1. MnIr₂Co (P4/mmm, no. 123), chromium atom occupying a manganese lattice site, 1 out of 8: BEEF-vdW (remark: doubtful) D(E) averaged from about 0.4 eV below to about 0.4 eV above E_F 1.169 states/eV per atom, spin polarisation of the electronic states near the Fermi level 44.48 %, cell spin magnetic moment 14.53 μB, largest atomic spin magnetic moment 2.937 μB
2. CaRhSi (P4/nmm), (101) surface, 14.0 Å film: HISS E_vac − E_F 4.33 eV
3. Ba3Pt7Ga2 (C2/m), Au substituting for Pt (6-fold site), 1 in 21: DFT-r2SCAN D(E) averaged from about 0.4 eV below to about 0.4 eV above E_F 0.361 states/eV per atom
4. Zr₃PbO₈ (I4̄2m, no. 121), neutral zirconium vacancy defect (4-fold site), 24-atom host supercell: DFT-PBEsol computed energy gap between occupied and unoccupied states 0.277 eV
5. Ga₇AlSe₇S (P3m1, no. 156), neutral antisite gallium on the selenium sublattice (site 6 of 7), 48-atom host supercell: HSE06+D3(BJ) (remark: doubtful: the k-mesh, or the interpolation on it, may be too coarse) computed widest gap in the density of states around E_F 0.770 eV, cell spin magnetic moment 0.500 μB, largest atomic spin magnetic moment 0.098 μB
6. EuPtGe₃ (100) surface (I4mm, no. 107), 6.7 Å thin film: DFT-HSE06 (remark: doubtful: it includes the strain energy of another functional's geometry) surface energy per unit area 0.83 J m⁻²
7. Nb₆Mo₅Al (C2/m, no. 12), titanium atom occupying a niobium lattice site (next to 2 Al, 6 Mo and 6 Nb), 1 out of 12: vdW-DF-cx (remark: doubtful: it includes the strain energy of another functional's geometry) ΔE_sub -0.21 eV
8. Sc₂RhGa₈ (P4/mmm, no. 123), neutral scandium vacancy defect, 33-atom host supercell: DFT-PBEsol (remark: doubtful: it relaxed to a cell whose proportions differ from the given one's by over 8%) D(E) averaged from about 0.4 eV below to about 0.4 eV above E_F 0.353 states/eV per atom
9. Ca2PtPdSn4 (Amm2), neutral Pt vacancy, 32-atom cell, from the pure elements: DFT-PBEsol formation energy 2.02 eV
10. Pd₂Au₇ (P3̄1m, no. 162), nickel atom occupying a gold lattice site (next to 6 Au and 6 Pd), 1 out of 21: DFT-PBEsol ΔE_sub 0.60 eV
11. D022 VAl₃, scandium atom occupying an aluminum lattice site (site 1 of 2), 1 out of 27: MS-PBEl (remark: doubtful: the average over energy may be far from the value at the Fermi level itself, and can even change the other way) D(E) averaged from about 0.4 eV below to about 0.4 eV above E_F 0.308 states/eV per atom
12. Pb₃SSeTe (P3m1, no. 156), bismuth atom occupying a selenium lattice site (site 2 of 2), 1 out of 6: DFT-HSE06 (remark: doubtful) cell spin magnetic moment 0.500 μB, largest atomic spin magnetic moment 0.060 μB
13. Sr₂PdAuZn₂ (Pmc2₁, no. 26): PET-OMat-S (machine-learned potential) average volume per atom 23.7 Å^3/atom
14. RuCoCu₂Al₆ (112̄0) surface (P3m1, no. 156), 8.2 Å thin film: DFT-PBEsol surface energy per unit area 1.73 J m⁻²
15. K2Li2PbO4 (C2/m): DFT-HSE06 average volume per atom 13.5 Å^3/atom
16. Pb₂SeTe (I4₁/amd, no. 141): DFT-HSE06 average volume per atom 32.1 Å^3/atom
17. W₄Ir₅Zn (P4/mmm, no. 123): MACE-MPA-0 (machine-learned potential) (remark: without LO-TO splitting) highest optical phonon frequency at Γ 207 cm^-1
18. La₂Pd₂Au₃ (001) surface (C2/m, no. 12), 6.7 Å thin film: DFT (LDA) (remark: doubtful: it includes the strain energy of another functional's geometry) surface energy per unit area 1.45 J m⁻²
19. Ta₃TeI₇ (P6₃mc, no. 186), 2D sheet, 1-layer: r²SCAN+D3(BJ)+SOC (remark: doubtful) conduction-band effective mass 1.88 mₑ
20. Fe₄TiSi₃ (P4/mmm, no. 123), antimony atom occupying a silicon lattice site (site 3 of 3), 1 out of 12: DFT-HSE06 computed widest gap in the density of states around E_F 0.867 eV, computed energy gap between occupied and unoccupied states 0.000 eV
21. AgZn₄ (001) surface (I4/mmm, no. 139), 9.6 Å thin film: vdW-DF (remark: doubtful) D(E) averaged from about 0.2 eV below to about 0.2 eV above E_F 0.392 states/eV per atom
22. Y₂IrGe (P2₁/m, no. 11): DFT-HSE06 computed band gap 0.00 eV
23. ScAl₂ (101̄0) surface (P6₃/mmc, no. 194), 13.8 Å thin film: DFT-r2SCAN D(E) averaged from about 0.2 eV below to about 0.2 eV above E_F 0.650 states/eV per atom
24. PdAg₅ (Cmmm, no. 65): vdW-DF2 (remark: doubtful: it includes the strain energy of another functional's geometry) formation energy per atom 0.06 eV/atom